| Crystal | Theory | Remark | log₁₀ of the forward rate constant kf (s⁻¹) at 200 °C | log₁₀ of the forward rate constant kf (s⁻¹) at 300 °C | log₁₀ of the forward rate constant kf (s⁻¹) at 400 °C | log10 of the backward rate constant in site⁻¹ s⁻¹ at 300 °C and unit coverages | log10 of the reactive sticking probability at 300 °C |
|---|---|---|---|---|---|---|---|
| SiCl3CH3* fragmentation step giving CH3* + SiCl3* on an W(110) slab | harmonic transition-state theory on optB88-vdW//rev-vdW-DF2 | the same calculation in rev-vdW-DF2 missed its lab check on barriers; the path may rise further; only an estimate, as no saddle converged; further bonds break past the saddle | 11.2 | 11.3 | 11.5 | -1.5 | -0.1 |